Simulation summary

| crystal | symmetry | system | functional | remark | result |
|---|---|---|---|---|---|
| tantalum oxide Ta6O | No. 12 | at 5 gigapascals | MACE-MPA-0 (machine-learned potential) | without LO-TO splitting | highest zone-center phonon 550 cm⁻¹ |
| intermetallic CrFe4Pt | No. 216 | - | HSE06 | - | density of states within about 0.2 eV of the Fermi level 0.241 states/eV per atom; spin polarisation near the Fermi level 9.85 %; shear modulus (Hill average) 76.83 GPa; Young's modulus (Hill average) 196.3 GPa; elastic constant C11 254.7 GPa; elastic constant C12 93.26 GPa |
| lithium tin selenide Li2Sn2Se3 | No. 12 | - | HSE06 | - | volume 24.9 Å³ per atom |
| HgMg3Se3Te | No. 156 | biaxially strained by -2.4% in the (11-20) plane | HSE06 | - | strain normal to the (11-20) plane 2.605 % |
| CuPt-ordered InAlP2 | No. 160 | biaxially strained by -3% in the (0001) plane | PBEsol | - | energy relative to the unstrained cell 21.45 meV/atom; mean in-plane stress, positive in tension -5.167 GPa |
| intermetallic Ti3TaNi2 | No. 42 | at the lattice parameters of Zr3TaNi2 | mBEEF | - | density of states within about 0.2 eV of the Fermi level 1.433 states/eV per atom |
| CoNi3 | R-3m | - | PBEsol | - | longitudinal speed of sound in a polycrystal 6.439 km/s; transverse speed of sound in a polycrystal 3.527 km/s; elastic Debye temperature 536.6 K |
| MgZnSi2N4 | No. 82 | - | PBEsol | - | formation energy -1.11 eV per atom |
| Na2SrO2 | P-3m1 | - | WC | doubtful: it includes the strain energy of another functional's geometry | formation energy -1.84 eV per atom |
| Ac2SeSBr2 | No. 115 | biaxially strained by +0.5% in the (001) plane | HSE12 | - | calculated smallest direct gap 4.450 eV |
| orthorhombic LaYO3 | Pnma | at 3 GPa | B3LYP | - | calculated smallest direct gap 6.669 eV |
| LuNbSi | P4/nmm | - | PBEsol | - | density of states within about 0.2 eV of the Fermi level 0.933 states/eV per atom |